Calculated properties

When 4H-SiC (P63mc) doped with nitrogen to 1.3×10²¹ cm⁻³ (2.78% of the silicon sites) (charge-neutral periodic doping, quasicubic site bonded to 4 carbon atoms, cell fixed to the undoped r2SCAN lattice, dopant site symmetry m, no spin-orbit interaction) is calculated with LAK on r2SCAN geometries (remark: not checked against measurements; another form is close in energy, and other methods may prefer it), the magnetic moment per dopant is 1 μB, the magnetic moment on N is 0.24 μB and the magnetic moment on N's neighbors is 0.27 μB.